Computed values

When a (11-20)-oriented Ba1 Ca2 Sb2 surface in P-3m1 (10.2 Å film) is calculated with DFT (PBEsol), the computed band gap is 1.4 eV.
We ran r2SCAN meta-GGA on Pb substituting for In in In2AlP2Sb in I-4m2 (1 in 10) (remark: doubtful) and found that its substitution energy is 1.4 eV.
We ran EAM (force field) on alpha-Fe and found that its longitudinal speed of sound in a polycrystal is 5.892 km/s, its transverse speed of sound in a polycrystal is 3.194 km/s and its elastic Debye temperature is 466.5 K. Experiment gives it a longitudinal speed of sound of 5950 m/s (293 K), a transverse speed of sound of 3200 m/s and a Debye temperature of 467 K (α, bcc).
When Sn2SiC in Pmn21 is calculated with DFT (PBEsol), the volume is 19 Å³ per atom.
When the (001) surface of YNbO4 in P2/c (7.9 Å film) is calculated with DFT (PBEsol) (remark: doubtful: the cells may differ in a second way, such as a distortion that only some of them made, so their differences needn't come from the stated change), the surface energy is 1.0 J/m².
When substitutional Nb on the Sn site in S2 Se2 Sn1 Ti1 in P2/m (1 in 4) is calculated with PET-OMat-S (machine-learned potential) (remark: doubtful: it includes the strain energy of another functional's geometry), the substitution energy is -1.8 eV.
We ran HSE06 hybrid DFT on substitutional Cl on the O site (5-fold site) in Ba1 Be3 O4 in P-62c (1 in 32) and found that its computed widest gap near the Fermi level is 4.187 eV, its computed gap between filled and empty levels is 1.403 eV, its net spin moment of the cell is 1 μB and its largest spin moment on one atom is 0.069 μB.
When Ge2NI in Pmn21 is calculated with DFT (PBE) (remark: doubtful: it includes the strain energy of another functional's geometry), the formation energy is 0.1 eV per atom.
We ran DFT-LDA on a neutral S-on-Se antisite in S3 Se1 Sn1 Zr1 in P3m1 (24-atom cell, from the pure elements) (remark: doubtful: it includes the strain energy of another functional's geometry) and found that its formation energy is -0.5 eV.
When the (010) surface of FeB-type LaSi in Pnma (7.9 Å film) is calculated with PBE+D3(BJ) (remark: doubtful: it includes the strain energy of another functional's geometry), the surface energy is 1.2 J/m².
When an isolated sheet of H2 Li1 N1 O3 in P21/c (1 layer) is calculated with r2SCAN meta-GGA (remark: doubtful), the hole mass (harmonic mean over directions) is 4.157 m_e.
When a (010)-oriented C3 Ta2 V1 surface in Immm (4.4 Å film) is calculated with DFT (PBEsol), the mean distance to the nearest neighbour is 2.094 Å, the distance between the film's outermost nuclei is 2.389 Å and the shortest distance between two atoms is 2.071 Å.